Crystal  Symmetry  Method  Result
Bi2 S2 Se1  Immm, No. 71  PET-OMat-S+D3(BJ) (machine-learned potential)  Hill shear modulus 14.02 GPa; VRH-averaged elastic modulus E 37.23 GPa; Poisson's ratio (Voigt–Reuss–Hill average) 0.328; polycrystalline longitudinal sound velocity 2.937 km s⁻¹; transverse elastic wave velocity in the polycrystal 1.486 km s⁻¹; Debye temperature from elastic wave velocities 160.8 K
Au2 Nb3 Ti3  R32, No. 155  PET-MAD-S 1.6 (machine-learned potential)  Hill shear modulus 64.27 GPa; VRH-averaged elastic modulus E 169.7 GPa; C11 244.4 GPa; C12 109.1 GPa; C13 125.6 GPa; C33 208.7 GPa
B4 Ca2 Ni2 Rh3  Fmmm, No. 69  SevenNet-0 (machine-learned potential)  Hill shear modulus 46.98 GPa; VRH-averaged elastic modulus E 128.3 GPa; Poisson's ratio (Voigt–Reuss–Hill average) 0.365; polycrystalline longitudinal sound velocity 5.926 km s⁻¹; transverse elastic wave velocity in the polycrystal 2.731 km s⁻¹; Debye temperature from elastic wave velocities 387.9 K
C3 Si2 Ta1  Imm2, No. 44  PET-OMat-S (machine-learned potential)  Hill shear modulus 82.86 GPa; VRH-averaged elastic modulus E 217.9 GPa; Poisson's ratio (Voigt–Reuss–Hill average) 0.315; polycrystalline longitudinal sound velocity 6.884 km s⁻¹; transverse elastic wave velocity in the polycrystal 3.578 km s⁻¹; Debye temperature from elastic wave velocities 525.4 K
Al5 P3 Sb2  Imm2, No. 44  DFT (PBEsol)  Hill shear modulus 37.74 GPa; VRH-averaged elastic modulus E 96.04 GPa; Poisson's ratio (Voigt–Reuss–Hill average) 0.273; Vickers hardness (empirical model) 5.698 GPa; polycrystalline longitudinal sound velocity 6.025 km s⁻¹
BiSbSeTe2  P2/m  rVV10  Hill shear modulus 19.83 GPa; VRH-averaged elastic modulus E 49.96 GPa; maximum zone-centre vibrational frequency of the computational cell 156.7 cm^-1; mixing energy relative to Sb₂SeTe₂ and Bi₂SeTe₂ in the R3̄m structure 1.525 meV atom⁻¹; Poisson's ratio (Voigt–Reuss–Hill average) 0.260
Ga1 Pt2 Zn1  I4/mmm, No. 139  PET-OMat-S (machine-learned potential)  Hill shear modulus 47.57 GPa; VRH-averaged elastic modulus E 130.7 GPa; C11 217.8 GPa; C12 166.4 GPa; C13 142.2 GPa; C33 218.7 GPa
Al3 Cu1 Ge2 Sc3  P6̄2m, No. 189  DFT (PBEsol)  Hill shear modulus 66.29 GPa; VRH-averaged elastic modulus E 163.0 GPa; C11 173.5 GPa; C12 61.43 GPa; C13 63.53 GPa; C33 180.4 GPa
As1 P1 Se1 Te2  C2/m, No. 12  PET-OMAD-S+D3(BJ) (machine-learned potential)  Hill shear modulus 25.84 GPa; VRH-averaged elastic modulus E 67.19 GPa; maximum zone-centre vibrational frequency of the computational cell 282.5 cm^-1; Poisson's ratio (Voigt–Reuss–Hill average) 0.300
Au1 In4 Pt1 Sc6  I4/mmm, No. 139  PET-MAD-S 1.6 (machine-learned potential)  Hill shear modulus 32.16 GPa; VRH-averaged elastic modulus E 83.47 GPa; C11 112.4 GPa; C12 30.31 GPa; C13 60.45 GPa; C33 93.09 GPa
F1 Gd1 Se1  P4/nmm, No. 129  SevenNet-l3i5+D3(BJ) (machine-learned potential)  Hill shear modulus 45.10 GPa; VRH-averaged elastic modulus E 117.8 GPa; C11 153.3 GPa; C12 83.37 GPa; C13 71.16 GPa; C33 151.0 GPa
Ca1 F6 V1 Zn1  P312, No. 149  DFT (PBEsol)  Hill shear modulus 25.92 GPa; VRH-averaged elastic modulus E 70.10 GPa; C11 120.4 GPa; C12 72.87 GPa; C13 66.60 GPa; C33 81.84 GPa
Fe1 Mn2  C2/c, No. 15  MEAM (force field)  Hill shear modulus 38.07 GPa; VRH-averaged elastic modulus E 104.9 GPa; Poisson's ratio (Voigt–Reuss–Hill average) 0.378; polycrystalline longitudinal sound velocity 5.078 km s⁻¹; transverse elastic wave velocity in the polycrystal 2.250 km s⁻¹; Debye temperature from elastic wave velocities 328.4 K
Ga1 Mo1 Ta1  I4mm, No. 107  PET-OMat-S (machine-learned potential)  Hill shear modulus 88.94 GPa; VRH-averaged elastic modulus E 229.3 GPa; C11 268.6 GPa; C12 142.9 GPa; C13 122.9 GPa; C33 316.2 GPa
Cl6 Ga1 Ge1 Rb1  P312, No. 149  MACE-MPA-0 (machine-learned potential)  Hill shear modulus 4.83 GPa; VRH-averaged elastic modulus E 13.03 GPa; C11 29.16 GPa; C12 19.83 GPa; C13 8.96 GPa; C33 13.32 GPa
Zr5Sn3O16  P1  MACE-MPA-0 (machine-learned potential)  Hill shear modulus 86.47 GPa; VRH-averaged elastic modulus E 227.0 GPa; maximum zone-centre vibrational frequency of the computational cell 723.5 cm^-1; mixing energy relative to ZrO₂ and SnO₂ in the Pbca structure 23.60 meV atom⁻¹; Poisson's ratio (Voigt–Reuss–Hill average) 0.313; polycrystalline longitudinal sound velocity 7.074 km s⁻¹